Computed values

According to scalar-relativistic ωB97M-V, an isolated pair of neutral Br and Ba atoms (lowest electronic state found, relative to the separate atoms) (remark: not checked against measurements) has an interaction energy at a separation of 2.2 Å of -0.626 eV and an interaction energy at a separation of 2.4 Å of -2.770 eV. According to scalar-relativistic PBE0, an isolated neutral Na–Hf atom pair (ΔE = E_pair − ΣE_atom, lowest electronic state identified) (remark: not checked against measurements; lacks spin-orbit coupling, which matters here) has an interaction energy at a separation of 1.5 Å of 13.22 eV, an interaction energy at a separation of 1.6 Å of 9.212 eV, an interaction energy at a separation of 1.8 Å of 4.726 eV, an interaction energy at a separation of 2 Å of 2.533 eV, an interaction energy at a separation of 2.2 Å of 1.333 eV and an interaction energy at a separation of 2.4 Å of 0.653 eV. According to scalar-relativistic MP2, an isolated neutral Mg–K atom pair (ΔE = E_pair − ΣE_atom, lowest electronic state identified) (remark: not checked against measurements) has an interaction energy at a separation of 0.9 Å of 101.9 eV, an interaction energy at a separation of 1 Å of 73.26 eV, an interaction energy at a separation of 1.1 Å of 51.89 eV, an interaction energy at a separation of 1.2 Å of 36.40 eV, an interaction energy at a separation of 1.3 Å of 25.63 eV and an interaction energy at a separation of 1.4 Å of 18.31 eV. At the scalar-relativistic r²SCAN level, an isolated neutral Na–Au atom pair (ΔE = E_pair − ΣE_atom, lowest electronic state identified) (remark: not checked against measurements) shows an interaction energy at a separation of 0.25 Å of 8281.0 eV, an interaction energy at a separation of 0.3 Å of 5301.2 eV, an interaction energy at a separation of 0.35 Å of 3566.2 eV, an interaction energy at a separation of 0.4 Å of 2495.4 eV, an interaction energy at a separation of 0.45 Å of 1789.4 eV and an interaction energy at a separation of 0.5 Å of 1303.2 eV. At the scalar-relativistic ωB97M-V level, an isolated neutral Fe–Ru atom pair (ΔE = E_pair − ΣE_atom, lowest electronic state identified) (remark: not checked against measurements) shows an interaction energy at a separation of 1.2 Å of 34.63 eV, an interaction energy at a separation of 1.3 Å of 19.34 eV, an interaction energy at a separation of 1.4 Å of 10.58 eV, an interaction energy at a separation of 1.5 Å of 5.789 eV, an interaction energy at a separation of 1.6 Å of 3.139 eV and an interaction energy at a separation of 1.8 Å of 0.400 eV. According to scalar-relativistic LDA, an isolated neutral Ni–Cd atom pair (ΔE = E_pair − ΣE_atom, lowest electronic state identified) (remark: not checked against measurements) has an interaction energy at a separation of 0.7 Å of 603.6 eV, an interaction energy at a separation of 0.8 Å of 362.9 eV, an interaction energy at a separation of 0.9 Å of 227.4 eV, an interaction energy at a separation of 1 Å of 144.6 eV, an interaction energy at a separation of 1.1 Å of 92.18 eV and an interaction energy at a separation of 1.2 Å of 58.05 eV. At the scalar-relativistic Hartree-Fock level, an isolated neutral Mg–Re atom pair (ΔE = E_pair − ΣE_atom, lowest electronic state identified) (remark: not checked against measurements) shows an interaction energy at a separation of 0.6 Å of 717.2 eV, an interaction energy at a separation of 0.7 Å of 420.7 eV and an interaction energy at a separation of 0.8 Å of 264.4 eV. According to scalar-relativistic MP2, an isolated neutral S–Rb atom pair (ΔE = E_pair − ΣE_atom, lowest electronic state identified) (remark: not checked against measurements) has an interaction energy at a separation of 1.8 Å of 4.518 eV, an interaction energy at a separation of 2 Å of 0.998 eV, an interaction energy at a separation of 2.2 Å of -0.905 eV and an interaction energy at a separation of 2.4 Å of -1.861 eV.